DFT results

Within DFT-PBEsol, BGaP2 (#156) (remark: doubtful) is found to have an average high-frequency dielectric constant of 10.50 and a mean long-wavelength refractive index of 3.241.
Within DFT (r2SCAN), a neutral Ti vacancy (next to 8 Al, 2 Ta and 2 Ti) in TiTaAl2 (C2/m) (36-atom cell) is found to have an average nearest-neighbor outward relaxation at the defect site of -0.015 Å and a largest displacement of a host atom of 0.040 Å.
A neutral vacant Sn site (Va_{Sn}) (site 1 of 3) in PbSnSe2 (lead tin selenide) (#1) (24-atom cell) was studied in DFT-PBEsol, where its average nearest-neighbor outward relaxation at the defect site equals 0.084 Å and its largest displacement of a host atom equals 0.189 Å.
Within DFT-PBE, the CHfSiTi(010) surface (#26) (14.4 Å film) is found to have an electronic density of states near the Fermi level (within about 0.2 eV) of 0.439 states/eV per atom.
Within MACE-MPA-0 (machine-learned potential), the ordered Ga0.5Sc0.5N(11-20) surface (#160) (9.9 Å film) is found to have a surface energy σ of 1.20 J m-2.
Within PBE+D3(BJ), AsBrTa (#160) is found to have a cell length a of 3.443 Å, a lattice parameter c of 18.90 Å, a volumetric mass density of 8.621 g/cm^3, an average nearest-neighbour interatomic distance of 2.601 Å and an average interlayer spacing of 6.301 Å.
Within DFT-PBEsol, NaSbO2 (C2/c) is found to have a volume of 15.1 Å³/atom.
Within DFT (r2SCAN), ordered Sn0.75Si0.25 (#115) (remark: doubtful: it includes the strain energy of another functional's geometry) is found to have a ΔE_mix vs. Fd-3m Si and Fd-3m Sn of 117.2 meV/atom.